Computed values

monoclinic Bi2O4Pb (C2/m) was studied in r²SCAN+rVV10, where its magnetization M equals 0.0 μB/atom.
Within DFT-r2SCAN, Mo3NiPt2 (Pmmn) is found to have a magnetization M of 0.0 μB/atom.
tetragonal MgO6TeTi (P4_2nm) was studied in PBE0, where its magnetization M equals 0.0 μB/atom.
tetragonal FeO32Ti15 (I-4m2) was studied in r²SCAN+U (remark: the magnetic order is undecided), where its magnetization M equals 0.1 μB/atom.
rhombohedral NPd2V2 (R-3m) was studied in DFT-r2SCAN, where its magnetization M equals 0.0 μB/atom.
Within DFT-r2SCAN, monoclinic AgAl6O9 (P2/m) is found to have a magnetization M of 0.0 μB/atom.
rhombohedral Ba2P (R-3m) was studied in r²SCAN+rVV10 (remark: the magnetic order is undecided), where its magnetization M equals 0.3 μB/atom.
Within DFT-r2SCAN, trigonal Ba5Mo4O15 (P-3m1) is found to have a magnetization M of 0.0 μB/atom.
Within r²SCAN+rVV10, orthorhombic Hf2O7Sr3 (Ccce) is found to have a magnetization M of 0.0 μB/atom.
Within DFT-r2SCAN, rhombohedral AlBr6CuNi (R3) (remark: the magnetic order is undecided) is found to have a magnetization M of 0.2 μB/atom.
Within DFT-PBEsol, rhombohedral Bi2C6Cs2Te2Zr9 (R-3) is found to have a magnetization M of 0.0 μB/atom.
orthorhombic FO2Ta (Imma) was studied in r²SCAN+rVV10, where its magnetization M equals 0.0 μB/atom.